formula  symmetry  case  method  lattice thermal conductivity along c at 50 K by the Boltzmann equation in r2SCAN [W/(m K)]
As2K2Si  No. 72  temperature: 50  DFT-r2SCAN  19.18